{"compound": "SrTiO3", "space_group": "Pm-3m", "system": "cubic perovskite structure, in tension along [111], other stresses relaxed", "method": "DFT-r2SCAN", "remark": "in r2SCAN the structure is unstable, or nearly so, even before it's strained; run without spin, though a magnetic state lies lower at the highest stress", "bond distance r_Sr–O (bond with the largest elongation, ε_tensile = 0%) [Å]": 2.762, "bond distance r_Sr–O (bond with the largest elongation, ε_tensile = 1%) [Å]": 2.779, "bond distance r_Sr–O (bond with the largest elongation, ε_tensile = 2.5%) [Å]": 2.803, "bond distance r_Sr–O (bond with the largest elongation, ε_tensile = 5%) [Å]": 2.845, "bond distance r_Sr–O (bond with the largest elongation, ε_tensile = 7.5%) [Å]": 2.888, "bond distance r_Sr–O (bond with the largest elongation, ε_tensile = 10%) [Å]": 2.932}